When polar orthorhombic (Pca21) HfO₂ with Al on 6.25% of the cation sites and Ta on 6.25% of the cation sites (zero external stress, one Hf₂₈Al₂Ta₂O₆₄ SQS supercell, one domain, index 1 for the long axis and 3 for the polar axis, pointing along P relative to fluorite) is calculated with r2SCAN+rVV10, the frozen-ion piezoelectric constant e33 is 0.59 C/m2, the internal-strain contribution to the piezoelectric constant e33 is -2.16 C/m2 and the clamped-ion elastic modulus C33 is 464 GPa.
When the removal of one surface atom as MgBr2(g) on initially bare MgO(100), after replacing 2.8 O per nm² by 2 Br each (1.41 nm² cell) is calculated with RPBE//r2SCAN+rVV10 (remark: not checked against measurements; a rebuilt layer, which a real surface needn't reach; an upper bound), the removal energy at the easiest site found, with any ligands taken from the surface is 1.30 eV.